First-principles data

According to DFT (PBEsol), In-doped layered hexagonal GaN (50% of cation sites, layers held flat) (zero external stress, random alloy modelled by one Ga<sub>24</sub>In<sub>24</sub>N<sub>48</sub> SQS) (remark: not checked against measurements) has a relative energy (wurtzite phase = 0) of 364.3 meV per formula unit.
At the DFT-LDA level, layered hexagonal (held flat) AlN with Gd on 33.3% of the cation sites (stress-free, one quasi-random Al32Gd16N48 cell) (remark: not checked against measurements) shows a relative energy (wurtzite phase = 0) of 212.3 meV per formula unit.
At the r2SCAN+rVV10 level, h-AlN (layers fixed flat) with 25% Y on the cation sublattice in fully substituted c-axis columns (Al<sub>36</sub>Y<sub>12</sub>N<sub>48</sub> supercell, zero stress) (remark: not checked against measurements) shows a relative energy (wurtzite phase = 0) of 309.9 meV per formula unit.
According to HSE06 on r2SCAN+rVV10 geometries, rock salt Al0.67Sc0.33N with Ti on 4.17% of the cation sites and C on 4.17% of the anion sites (stress-free, one quasi-random Al30Sc16Ti2C2N46 cell) (remark: the same calculation in r2SCAN+rVV10 missed its lab check) has a relative energy (wurtzite phase = 0) of 101.3 meV per formula unit.
According to HSE06 on r2SCAN+rVV10 geometries, cubic (B1) Al<sub>0.75</sub>Sc<sub>0.25</sub>N with 6.25% Be on the cation sublattice and 2.08% compensating vacancies on the N sublattice (zero external stress, random alloy modelled by one Al<sub>33</sub>Sc<sub>12</sub>Be<sub>3</sub>N<sub>47</sub> SQS) (remark: the same calculation in r2SCAN+rVV10 missed its lab check) has a relative energy (wurtzite phase = 0) of 163.3 meV per formula unit.
According to r2SCAN meta-GGA, Mg-doped layered hexagonal ZnO (4.17% of cation sites, layers held flat) (zero external stress, random alloy modelled by one Zn<sub>46</sub>Mg<sub>2</sub>O<sub>48</sub> SQS) (remark: not checked against measurements) has a relative energy (wurtzite phase = 0) of 111.2 meV per formula unit.
According to r2SCAN+rVV10, Al<sub>0.67</sub>Sc<sub>0.33</sub>N in the zinc blende structure with beryllium occupying 4.17% of the cation sites and oxygen 4.17% of the anion sites (zero external stress, random alloy modelled by one Al<sub>30</sub>Sc<sub>16</sub>Be<sub>2</sub>N<sub>46</sub>O<sub>2</sub> SQS) (remark: not checked against measurements) has a relative energy (wurtzite phase = 0) of 106.7 meV per formula unit.
At the r2SCAN meta-GGA level, rocksalt-structured Al<sub>0.67</sub>Sc<sub>0.33</sub>N with substitutional Y at a cation fraction of 8.33% (zero external stress, random alloy modelled by one Al<sub>28</sub>Sc<sub>16</sub>Y<sub>4</sub>N<sub>48</sub> SQS) (remark: the same calculation in r2SCAN+rVV10 missed its lab check) shows a relative energy (wurtzite phase = 0) of 170.9 meV per formula unit.
At the r2SCAN+rVV10 level, rock salt Al0.67Sc0.33N with Gd on 16.7% of the cation sites (stress-free, one quasi-random Al24Sc16Gd8N48 cell) (remark: this method missed its lab check) shows a relative energy (wurtzite phase = 0) of 138.1 meV per formula unit.
According to DFT-LDA, (Be, Si) co-doped layered hexagonal AlN with 12.5% Be and 12.5% Si on the cation sites, layers held flat (zero external stress, random alloy modelled by one Al<sub>36</sub>Be<sub>6</sub>Si<sub>6</sub>N<sub>48</sub> SQS) (remark: not checked against measurements) has a relative energy (wurtzite phase = 0) of 232.7 meV per formula unit.
At the DFT (PBEsol) level, sphalerite-type Al<sub>0.75</sub>Sc<sub>0.25</sub>N with Gd occupying 8.33% of the cation sublattice (zero external stress, random alloy modelled by one Al<sub>32</sub>Sc<sub>12</sub>Gd<sub>4</sub>N<sub>48</sub> SQS) (remark: not checked against measurements) shows a relative energy (wurtzite phase = 0) of 107.7 meV per formula unit.
At the DFT (PBEsol) level, zinc blende ZnO with Cd on 33.3% of the cation sites (stress-free, one quasi-random Zn32Cd16O48 cell) (remark: not checked against measurements) shows a relative energy (wurtzite phase = 0) of 13.0 meV per formula unit.
At the HSE06 on r2SCAN+rVV10 geometries level, zinc blende Ga0.75Sc0.25N with Gd on 2.08% of the cation sites (stress-free, one quasi-random Ga35Sc12GdN48 cell) (remark: not checked against measurements) shows a relative energy (wurtzite phase = 0) of 63.0 meV per formula unit.
According to r2SCAN+rVV10, rocksalt-structured AlN with substitutional Sc at a cation fraction of 41.7% (zero external stress, random alloy modelled by one Al<sub>28</sub>Sc<sub>20</sub>N<sub>48</sub> SQS) (remark: this method missed its lab check) has a relative energy (wurtzite phase = 0) of -23.7 meV per formula unit.
At the HSE06 on r2SCAN+rVV10 geometries level, zinc blende Zn0.67Mg0.33O with uncompensated vacancies on 6.25% of the O sites (zero external stress, random alloy modelled by one Zn<sub>32</sub>Mg<sub>16</sub>O<sub>45</sub> SQS) (remark: not checked against measurements) shows a relative energy (wurtzite phase = 0) of 31.4 meV per formula unit.
At the DFT-LDA level, rock salt ZnO with Mg on 25% of the cation sites (stress-free, one quasi-random Zn36Mg12O48 cell) (remark: the same calculation in r2SCAN+rVV10 missed its lab check) shows a relative energy (wurtzite phase = 0) of 91.6 meV per formula unit.
At the r2SCAN+rVV10 level, planar-constrained hexagonal h-Al<sub>0.75</sub>Sc<sub>0.25</sub>N doped with Si on 6.25% of cation sites and charge-balanced by 2.08% cation vacancies (zero external stress, random alloy modelled by one Al<sub>32</sub>Sc<sub>12</sub>Si<sub>3</sub>N<sub>48</sub> SQS) (remark: not checked against measurements) shows a relative energy (wurtzite phase = 0) of 136.3 meV per formula unit.
At the r2SCAN meta-GGA level, Sr-doped layered hexagonal ZnO (16.7% of cation sites, layers held flat) (zero external stress, random alloy modelled by one Zn<sub>40</sub>Sr<sub>8</sub>O<sub>48</sub> SQS) (remark: not checked against measurements) shows a relative energy (wurtzite phase = 0) of 136.3 meV per formula unit.
At the r2SCAN+rVV10 level, layered hexagonal (held flat) Zn0.67Mg0.33O with Na on 4.17% of the cation sites and compensating vacancies on 2.08% of the O sites (stress-free, one quasi-random Zn30Mg16Na2O47 cell) (remark: not checked against measurements) shows a relative energy (wurtzite phase = 0) of 24.4 meV per formula unit.
At the HSE06 on r2SCAN+rVV10 geometries level, rock salt ZnO with Be on 25% of the cation sites (stress-free, one quasi-random Zn36Be12O48 cell) (remark: the same calculation in r2SCAN+rVV10 missed its lab check) shows a relative energy (wurtzite phase = 0) of 368.5 meV per formula unit.
According to DFT-LDA, h-ZnO (layers fixed flat) with 50% Mg on the cation sublattice in fully substituted c-axis columns (Zn<sub>24</sub>Mg<sub>24</sub>O<sub>48</sub> supercell, zero stress) (remark: not checked against measurements) has a relative energy (wurtzite phase = 0) of 9.4 meV per formula unit.
At the DFT (PBEsol) level, Yb-doped layered hexagonal GaN (4.17% of cation sites, layers held flat) (zero external stress, random alloy modelled by one Ga<sub>46</sub>Yb<sub>2</sub>N<sub>48</sub> SQS) (remark: not checked against measurements) shows a relative energy (wurtzite phase = 0) of 431.8 meV per formula unit.
According to DFT-LDA, Li/V co-doped zinc-blende AlN (4.17% Li and 4.17% V, as fractions of cation sites) (zero external stress, random alloy modelled by one Al<sub>44</sub>Li<sub>2</sub>V<sub>2</sub>N<sub>48</sub> SQS) (remark: not checked against measurements; a structure has almost no gap, so the k-mesh may be too coarse) has a relative energy (wurtzite phase = 0) of 74.3 meV per formula unit.
At the r2SCAN meta-GGA level, zinc blende AlN with Zn on 16.7% of the cation sites and Zr on 16.7% of the cation sites (stress-free, one quasi-random Al32Zn8Zr8N48 cell) (remark: not checked against measurements) shows a relative energy (wurtzite phase = 0) of 36.8 meV per formula unit.